| Crystal | Space group | Theory | Result |
|---|---|---|---|
| Dy(NO3)3 | #14 | r2SCAN+rVV10 | electron mass (along b) 2.5 m_e; electron mass (at 2° from c) 3.3 m_e; electron mass (at 2° from the normal to the bc plane) 15 m_e |
| Sr2Co2P2N | #12 | r2SCAN meta-GGA | nearest neighbours (Co–N) 1.80 Å; nearest neighbours (Co–P) 2.23 Å; nearest neighbours (Sr–N) 2.67 Å |
| Mg14HfSb | #38 | r2SCAN meta-GGA | mean Bader charge (Mg) 0.50 e; mean Bader charge (Hf) -3.77 e; mean Bader charge (Sb) -2.44 e |
| La6Co2Pt | P-31m | r2SCAN+rVV10 | nearest neighbours (La–Co) 2.75 Å; nearest neighbours (La–Pt) 2.91 Å |
| K3PrBi2Se6 | #12 | r2SCAN+rVV10 | formation energy -1.29 eV/atom |
| La2AgZn3In4 | #115 | r2SCAN meta-GGA | electrons per atom (filled shells, Zn 3d) 9.9; band centre from the Fermi level (filled shells, Zn 3d) -7.53 eV; electrons per atom (filled shells, In 5s) 1.3; band centre from the Fermi level (filled shells, In 5s) -5.78 eV; electrons per atom (filled shells, In 5p) 2.6; band centre from the Fermi level (filled shells, In 5p) -2.50 eV |
| YbCuBi | #186 | r2SCAN meta-GGA | states at the Fermi level per eV per atom of its element (Yb 5d) 0.16; states at the Fermi level per eV per atom of its element (Yb 4f) 0.22; states at the Fermi level per eV per atom of its element (Cu 3d) 0.029; states at the Fermi level per eV per atom of its element (Bi 6s) 0.005; states at the Fermi level per eV per atom of its element (Bi 6p) 0.080 |
| Zr3NiSi2 | #62 | r2SCAN meta-GGA | permittivity at 633 nm (ε1) 1.5; permittivity at 633 nm (ε2) 20 |
| CrRuP | #62 | r2SCAN meta-GGA | electron effective mass 1.50 m_e |
| Er5Ga3 | #193 | r2SCAN meta-GGA | states at the Fermi level per eV per atom of its element (Er 5d) 0.85; states at the Fermi level per eV per atom of its element (Ga 4s) 0.018; states at the Fermi level per eV per atom of its element (Ga 4p) 0.89 |
| KLiRuF6 | #149 | r2SCAN shifted to the HSE06 gap | refractive index at 589 nm (across c) 1.53; refractive index at 589 nm (along c) 1.51 |
| NiTh5Se4 | #87 | r2SCAN+rVV10 | electrons per atom (filled shells, Ni 3d) 8.7; band centre from the Fermi level (filled shells, Ni 3d) -2.58 eV; electrons per atom (filled shells, Th 6d) 2.8; band centre from the Fermi level (filled shells, Th 6d) -2.87 eV; electrons per atom (filled shells, Th 5f) 0.5; band centre from the Fermi level (filled shells, Th 5f) -1.98 eV |
| CsKZnI4 | #11 | r2SCAN+rVV10 | mean Bader charge (Cs) 0.84 e; mean Bader charge (K) 0.85 e; mean Bader charge (Zn) 0.79 e; mean Bader charge (I) -0.62 e |
| Ga2V2O7 | #15 | r2SCAN+U | quadrupole coupling size (V) 7.39 MHz; highest NQR line (V) 1.52 MHz |
| Ba2RhN | P4/mmm | r2SCAN+rVV10 | states at the Fermi level per eV per atom of its element (Ba 5d) 0.66; states at the Fermi level per eV per atom of its element (Rh 4d) 0.42; states at the Fermi level per eV per atom of its element (N 2p) 0.24 |
| YScAu4Zn2 | #166 | r2SCAN meta-GGA | absorption of a small sphere in water (400 to 700 nm) 27 μm²/μm³; absorption of a small sphere in water (700 to 1350 nm) 4.0 μm²/μm³ |